Computed values

- Si nitride Si-N bond cleavage by OH⁻ (Si(OH)3-NH2 cluster, aqueous phase), no further explicit waters, etchant at 1 mol/L, associative path: ωB97M-V/SMD//B3LYP-D4 (remark: this method missed its lab check; with so few waters the separated reactants lie too high, so the etchant seems too reactive; ωB97M-V's Si-N barriers are far below those from measured etch rates) gas-phase electronic energy component of the Gibbs free energy of activation at 25 °C 165.1 kJ mol⁻¹, continuum solvation contribution to the Gibbs energy of activation at 25 °C -95.2 kJ mol⁻¹, ZPE correction to the activation free energy at 25 °C 8.5 kJ mol⁻¹, thermal enthalpy correction to ΔG‡ (excluding ZPE) at 25 °C -4.8 kJ mol⁻¹, entropic contribution (−TΔS‡) to the Gibbs free energy of activation at 25 °C 11.5 kJ mol⁻¹
- H3O⁺-assisted B–O bond scission by aqueous HF in the BF2–OSi(OH)3 cluster model of borosilicate glass, associative reaction path, 1 M etchant as a preformed complex, 3 added explicit waters: ωB97M-V/SMD//B3LYP-D4 (remark: this method missed its lab check; rough, as its top isn't a saddle) gas-phase electronic energy component of the Gibbs free energy of activation at 25 °C -24.6 kJ mol⁻¹, continuum solvation contribution to the Gibbs energy of activation at 25 °C 106.0 kJ mol⁻¹, ZPE correction to the activation free energy at 25 °C -12.1 kJ mol⁻¹, thermal enthalpy correction to ΔG‡ (excluding ZPE) at 25 °C 4.9 kJ mol⁻¹, entropic contribution (−TΔS‡) to the Gibbs free energy of activation at 25 °C -10.7 kJ mol⁻¹
- Si–N bond cleavage in the silicon oxynitride cluster model Si(OSiH3)2(NH2)-NHSiH3 by OH⁻ in aqueous solution, associative pathway, 3 additional explicit waters, etchant concentration 1 mol/L: ωB97M-V/SMD//B3LYP-D4 (remark: this method missed its lab check; probably overstates the barrier, as another protonated group would leave first; ωB97M-V's Si-N barriers are far below those from measured etch rates) gas-phase electronic energy component of the Gibbs free energy of activation at 25 °C 15.8 kJ mol⁻¹, continuum solvation contribution to the Gibbs energy of activation at 25 °C 44.3 kJ mol⁻¹, ZPE correction to the activation free energy at 25 °C -9.4 kJ mol⁻¹, thermal enthalpy correction to ΔG‡ (excluding ZPE) at 25 °C -5.3 kJ mol⁻¹, entropic contribution (−TΔS‡) to the Gibbs free energy of activation at 25 °C 10.9 kJ mol⁻¹
- attack by two HF(aq) on the SiN_x model cluster Si(OH)3-NHSiH3 with rupture of the Si–N bond, associative reaction path, 1 M etchant as a preformed complex, 3 added explicit waters: ωB97M-V/SMD//B3LYP-D4 (remark: this method missed its lab check; ωB97M-V's Si-N barriers are far below those from measured etch rates) gas-phase electronic energy component of the Gibbs free energy of activation at 25 °C -30.3 kJ mol⁻¹, continuum solvation contribution to the Gibbs energy of activation at 25 °C -7.3 kJ mol⁻¹, ZPE correction to the activation free energy at 25 °C 13.9 kJ mol⁻¹, thermal enthalpy correction to ΔG‡ (excluding ZPE) at 25 °C -2.3 kJ mol⁻¹, entropic contribution (−TΔS‡) to the Gibbs free energy of activation at 25 °C 58.3 kJ mol⁻¹
- Si-N bond-breaking step in wet etching of SiCN (modeled by the Si(OH)3-NHCH3 cluster) by liquid water, neat H₂O, associative path, 3 added explicit H₂O: ωB97M-V/SMD//B3LYP-D4 (remark: this method missed its lab check; ωB97M-V's Si-N barriers are far below those from measured etch rates) gas-phase electronic energy component of the Gibbs free energy of activation at 25 °C -15.9 kJ mol⁻¹, continuum solvation contribution to the Gibbs energy of activation at 25 °C 1.2 kJ mol⁻¹, ZPE correction to the activation free energy at 25 °C 16.1 kJ mol⁻¹, thermal enthalpy correction to ΔG‡ (excluding ZPE) at 25 °C -6.0 kJ mol⁻¹, entropic contribution (−TΔS‡) to the Gibbs free energy of activation at 25 °C 56.3 kJ mol⁻¹
- aqueous cleavage of the Si-Cl bond of Si(OSiH3)3-Cl (a cluster model of SiO2 with leftover Cl) by HF, reactants plus 3 explicit H2O, etchant conc. 1 M, direct non-adduct route: ωB97M-V/SMD//B3LYP-D4 (remark: this method missed its lab check) gas-phase electronic energy component of the Gibbs free energy of activation at 25 °C 16.8 kJ mol⁻¹, continuum solvation contribution to the Gibbs energy of activation at 25 °C -33.7 kJ mol⁻¹, ZPE correction to the activation free energy at 25 °C 7.8 kJ mol⁻¹, thermal enthalpy correction to ΔG‡ (excluding ZPE) at 25 °C -1.6 kJ mol⁻¹, entropic contribution (−TΔS‡) to the Gibbs free energy of activation at 25 °C 61.6 kJ mol⁻¹
- Si-O bond-breaking step in wet etching of SiO2 (modeled by the Si(OSiH3)2(OCH3)-OSiH3 cluster) by liquid water, neat H₂O, associative path, 3 added explicit H₂O: ωB97M-V/SMD//B3LYP-D4 (remark: this method missed its lab check) gas-phase electronic energy component of the Gibbs free energy of activation at 25 °C 11.3 kJ mol⁻¹, continuum solvation contribution to the Gibbs energy of activation at 25 °C 0.4 kJ mol⁻¹, ZPE correction to the activation free energy at 25 °C 14.9 kJ mol⁻¹, thermal enthalpy correction to ΔG‡ (excluding ZPE) at 25 °C -7.4 kJ mol⁻¹, entropic contribution (−TΔS‡) to the Gibbs free energy of activation at 25 °C 65.2 kJ mol⁻¹
- Y–O bond cleavage in YF2(H2O)-OY(OH)2(H2O) (a cluster model of Y2O3) by F⁻ in aqueous solution, 3 added explicit waters, c(etchant) = 1 mol/L, via initial addition of the new group to the metal: ωB97M-V/SMD//B3LYP-D4 (remark: this method missed its lab check; the metal has fewer neighbors than in many solids, so may react far more easily than its film; the metal may hold too few waters; ωB97M-V's barriers on metals are below measured ones; forms with a further bridge, which can be much lower, were left out) gas-phase electronic energy component of the Gibbs free energy of activation at 25 °C 34.8 kJ mol⁻¹, continuum solvation contribution to the Gibbs energy of activation at 25 °C 17.8 kJ mol⁻¹, ZPE correction to the activation free energy at 25 °C -5.2 kJ mol⁻¹, thermal enthalpy correction to ΔG‡ (excluding ZPE) at 25 °C -1.0 kJ mol⁻¹, entropic contribution (−TΔS‡) to the Gibbs free energy of activation at 25 °C 0.0 kJ mol⁻¹
- H2F3⁻-mediated Ge–Si bond scission in the SiGe model cluster GeH2(SiH3)-SiH3 in water, reactants plus 3 explicit H2O, etchant conc. 1 M, direct non-adduct route: ωB97M-V/SMD//B3LYP-D4 (remark: this method missed its lab check; ωB97M-V's barriers for Ge and SiGe are far above those from measured etch rates) gas-phase electronic energy component of the Gibbs free energy of activation at 25 °C 84.6 kJ mol⁻¹, continuum solvation contribution to the Gibbs energy of activation at 25 °C 34.2 kJ mol⁻¹, ZPE correction to the activation free energy at 25 °C -3.7 kJ mol⁻¹, thermal enthalpy correction to ΔG‡ (excluding ZPE) at 25 °C 0.9 kJ mol⁻¹, entropic contribution (−TΔS‡) to the Gibbs free energy of activation at 25 °C 52.7 kJ mol⁻¹
- HF-aided reaction of Si(OH)3-NHSiH3 (SiN cluster model) with liquid water to break the Si-N bond, associative pathway, 3 additional explicit waters, etchant concentration 1 mol/L: ωB97M-V/SMD//B3LYP-D4 (remark: this method missed its lab check; ωB97M-V's Si-N barriers are far below those from measured etch rates) gas-phase electronic energy component of the Gibbs free energy of activation at 25 °C 78.7 kJ mol⁻¹, continuum solvation contribution to the Gibbs energy of activation at 25 °C -14.9 kJ mol⁻¹, ZPE correction to the activation free energy at 25 °C -6.0 kJ mol⁻¹, thermal enthalpy correction to ΔG‡ (excluding ZPE) at 25 °C -2.1 kJ mol⁻¹, entropic contribution (−TΔS‡) to the Gibbs free energy of activation at 25 °C 3.0 kJ mol⁻¹
- hydrolysis of the Si–O bond of Si(CH3)(OH)2-OSiH3 (a low-k organosilicate cluster model) in aqueous solution, neat H₂O, associative path, 3 added explicit H₂O: ωB97M-V/SMD//B3LYP-D4 (remark: this method missed its lab check) gas-phase electronic energy component of the Gibbs free energy of activation at 25 °C 41.6 kJ mol⁻¹, continuum solvation contribution to the Gibbs energy of activation at 25 °C 1.3 kJ mol⁻¹, ZPE correction to the activation free energy at 25 °C 14.8 kJ mol⁻¹, thermal enthalpy correction to ΔG‡ (excluding ZPE) at 25 °C -6.0 kJ mol⁻¹, entropic contribution (−TΔS‡) to the Gibbs free energy of activation at 25 °C 56.9 kJ mol⁻¹
- HF2⁻-mediated Ga–O bond scission in the Ga2O3 model cluster Ga(OH)2(H2O)-OGa(OH)2(H2O) in water, 3 added explicit waters, c(etchant) = 1 mol/L, via initial addition of the new group to the metal: ωB97M-V/SMD//B3LYP-D4 (remark: this method missed its lab check; rough, as its top isn't a saddle; the metal has fewer neighbors than in many solids, so may react far more easily than its film; the metal may hold too few waters; ωB97M-V's barriers on metals are below measured ones; forms with a further bridge, which can be much lower, were left out) gas-phase electronic energy component of the Gibbs free energy of activation at 25 °C 19.7 kJ mol⁻¹, continuum solvation contribution to the Gibbs energy of activation at 25 °C 4.9 kJ mol⁻¹, ZPE correction to the activation free energy at 25 °C -2.1 kJ mol⁻¹, thermal enthalpy correction to ΔG‡ (excluding ZPE) at 25 °C -0.4 kJ mol⁻¹, entropic contribution (−TΔS‡) to the Gibbs free energy of activation at 25 °C -0.6 kJ mol⁻¹